PtZn/β-Ga$_{2}$O$_{3}$(100) interface; r2SCAN with HSE06 band edges (remark: this method failed its lab check); E$_{c}$ − E$_{F}$ at the interface: 1.67 eV; E$_{F}$ − E$_{v}$ at the interface: 2.52 eV
BaAgP(0001) contacted by W$_{2}$C(010); r2SCAN+rVV10 with HSE06 band edges (remark: this method failed a lab check: a barrier's change between two metals on one substrate); E$_{c}$ − E$_{F}$ at the interface: 0.95 eV; E$_{F}$ − E$_{v}$ at the interface: -0.21 eV
MgAs$_{4}$(100) contacted by Tb(0001); r2SCAN+rVV10 with HSE06 band edges (remark: this method failed a lab check: a barrier's change between two metals on one substrate; 4f levels left out); E$_{c}$ − E$_{F}$ at the interface: 0.68 eV; E$_{F}$ − E$_{v}$ at the interface: 0.73 eV
HgCdTe$_{2}$(001) [zincblende (100)] contacted by TaNi$_{2}$(112); r2SCAN+rVV10 with HSE06 band edges (remark: this method failed a lab check: a barrier's change between two metals on one substrate); E$_{c}$ − E$_{F}$ at the interface: -0.39 eV; E$_{F}$ − E$_{v}$ at the interface: 0.82 eV